[GLLB-SC] InAlPSb(11-20) surface in R3m, 4.3 Å thick film: computed smallest direct gap = 2.948 eV
[DFT-r2SCAN] aluminum antimonide, thin film exposing the (110) face, around 9 angstroms thick, outermost antimony swapped out for phosphorus: valence band maximum below the vacuum level = 5.29 eV